Within SOGGA11, CoWSb2 (space group P63/mmc) is found to have a formation energy per atom of 0.1 eV/atom.
Within PET-MAD-S 1.6 (machine-learned potential), Ti₂PbN (space group #166) is found to have a formation energy per atom of -1.0 eV/atom.
Gd6UO12 (space group R-3) was studied in r2SCAN meta-GGA (remark: doubtful: it includes the strain energy of another functional's geometry), where its formation energy per atom equals -3.8 eV/atom.
SnZn₄Se₅ (space group #119) was studied in PET-MAD-S 1.6 (machine-learned potential), where its formation energy per atom equals -0.7 eV/atom.